formula & system & method & remark & vacuum-level shift ΔE$_{vac}$ from the unmodified surface, with the slab-interior potential as reference [eV] \\
\hline
reconstruction of the clean β-phase Si$_{3}$N$_{4}$ (0001) face, decorated with 12.0 hydrogen adatoms per nm² & 1.50 nm² cell & HSE06//r²SCAN+rVV10 & a rebuilt layer, which a real surface needn't reach & -1.44 \\
Cl/Si(111), coverage 2.6 Cl nm⁻², adsorbed on the clean 2×2 adatom/rest-atom reconstruction & 1.53 nm² cell & HSE06//r²SCAN+rVV10 & a rebuilt layer, which a real surface needn't reach; r2SCAN+rVV10 missed its lab check on level shifts & 0.39 \\
H-passivated Ge(111) slab, one H per top Ge atom, with 4.8 H per square nanometre adsorbed on it & 1.25 nm² cell & rev-vdW-DF2//r²SCAN+rVV10 & a rebuilt layer, which a real surface needn't reach; r2SCAN+rVV10 missed its lab check on level shifts & 0.04 \\
TiO$_{2}$-terminated (001) surface of tetragonal SrTiO$_{3}$, bare before adsorbing 7.4 HF per nm² & 1.21 nm² cell & HSE06//r²SCAN+rVV10 & a rebuilt layer, which a real surface needn't reach & 0.15 \\